## Ge₂O₃H₂ (R3̄, rhombohedral), [112̄0], [11̄00] shear strain component = +0.75%
PET-MAD-S 1.6+D3(BJ) (machine-learned potential) results
energy relative to the unstrained cell: 0.006 meV/atom
shear stress: 0.035 GPa

## Zr₄TaNbMo₂N₈ (Fmm2, orthorhombic), +2% (001) biaxial strain
PET-MAD-S 1.6 (machine-learned potential) results
energy relative to the unstrained cell: 15.07 meV/atom
mean in-plane stress, positive in tension: 10.76 GPa

## 8H-SiC (P63mc), +2% biaxial strain in the (0001) plane, other dimensions held
PBEsol results
energy relative to the unstrained cell: 14.87 meV/atom
mean in-plane stress, positive in tension: 11.10 GPa

## MnP-type nickel germanide, [001], [010] shear strain component = +1.12%
PBE results
energy relative to the unstrained cell: 0.395 meV/atom
shear stress: 0.811 GPa

## α-quartz silica, -1.6% (0001) biaxial strain
non-SCC DFTB (tight binding) results
energy relative to the unstrained cell: 1.606 meV/atom
mean in-plane stress, positive in tension: -1.300 GPa

## cubic AlLaO₃, uniaxially strained by +2% along [110]
LDA results
energy relative to the unstrained cell: 4.514 meV/atom
uniaxial stress, positive in tension: 7.154 GPa
hole mass (harmonic mean over directions): 0.866 m_e

## Li₅AgO₂S (P4/mmm, tetragonal), uniaxially strained by -0.75% along [100]
optB88-vdW results
energy relative to the unstrained cell: 0.241 meV/atom
uniaxial stress, positive in tension: -0.630 GPa

## ordered Ta₀.₅Nb₀.₅C (P6̄, hexagonal), +1.2% (0001) biaxial strain
PET-MAD-S 1.6 (machine-learned potential) results
energy relative to the unstrained cell: 5.884 meV/atom
mean in-plane stress, positive in tension: 6.417 GPa

## magnesium orthosilicate (P3̄m1, trigonal), -1.5% (101̄0) biaxial strain
rigid-ion Morse (force field) results
energy relative to the unstrained cell: 3.553 meV/atom
mean in-plane stress, positive in tension: -3.543 GPa

## Ge₂N₂O (Cmc2₁, orthorhombic), uniaxially strained by +2% along [010]
PBEsol results
energy relative to the unstrained cell: 2.023 meV/atom
uniaxial stress, positive in tension: 2.557 GPa

## GeSi5N8 (R-3m), +2.4% biaxial strain in the (0001) plane, other dimensions held
GFN1-xTB (tight binding) results
energy relative to the unstrained cell: 18.41 meV/atom
mean in-plane stress, positive in tension: 12.62 GPa

## ZrO2 (P42/nmc), -2% biaxial strain in the (001) plane
rigid-ion Morse (force field) results
remark: doubtful
energy relative to the unstrained cell: 21.53 meV/atom
mean in-plane stress, positive in tension: -16.21 GPa

## lithium metaborate (P2₁/c, monoclinic), -1.5% (001) biaxial strain
PET-MAD-S 1.6 (machine-learned potential) results
energy relative to the unstrained cell: 2.088 meV/atom
mean in-plane stress, positive in tension: -2.199 GPa

## t-tellurium, -2% (0001) biaxial strain
r2SCAN+D4 results
energy relative to the unstrained cell: 2.395 meV/atom
mean in-plane stress, positive in tension: -0.534 GPa

## chalcopyrite copper gallium diselenide, uniaxially strained by +1% along [110]
MACE-MPA-0 (machine-learned potential) results
energy relative to the unstrained cell: 0.493 meV/atom
uniaxial stress, positive in tension: 0.693 GPa

## TiNbC₂ (R3̄m, rhombohedral), [11̄00], [112̄0] shear strain component = +5.4%
PET-OMAD-S (machine-learned potential) results
energy relative to the unstrained cell: 14.96 meV/atom
shear stress: 8.829 GPa

## fergusonite yttrium niobate (C2/c, monoclinic), uniaxially strained by -2.4% along [100]
MACE-MPA-0+D3(BJ) (machine-learned potential) results
energy relative to the unstrained cell: 3.841 meV/atom
uniaxial stress, positive in tension: -4.228 GPa

## ordered Ga₀.₅Al₀.₅P (R3m, rhombohedral), +2.4% (0001) biaxial strain
PBEsol results
energy relative to the unstrained cell: 13.07 meV/atom
mean in-plane stress, positive in tension: 4.242 GPa

## wurtzite CdSe (P63mc), +0.75% shear strain between [11-20] and [1-100]
PBEsol results
energy relative to the unstrained cell: 0.065 meV/atom
shear stress: 0.101 GPa

## WMo3S8 (Pmm2), -1% biaxial strain in the (010) plane
PET-OMAD-S+D3(BJ) (machine-learned potential) results
energy relative to the unstrained cell: 3.184 meV/atom
mean in-plane stress, positive in tension: -3.194 GPa

## SrPbRu₂O₆ (I4̄2m, tetragonal), +2.4% (100) biaxial strain
MACE-MPA-0 (machine-learned potential) results
energy relative to the unstrained cell: 9.318 meV/atom
mean in-plane stress, positive in tension: 4.845 GPa

## zinc-blende Si₀.₅Ge₀.₅, -2.25% biaxial strain parallel to (001), zero out-of-plane strain
PET-OMAD-S (machine-learned potential) results
energy relative to the unstrained cell: 12.40 meV/atom
mean in-plane stress, positive in tension: -4.381 GPa

## HfV₂C₂Si (P3m1, trigonal), -2.4% (0001) biaxial strain
PBE results
remark: doubtful
energy relative to the unstrained cell: 13.47 meV/atom

## hcp lanthanum (P6₃/mmc, hexagonal), -1.6% (0001) biaxial strain
revPBE+D3(BJ) results
remark: doubtful
energy relative to the unstrained cell: 3.062 meV/atom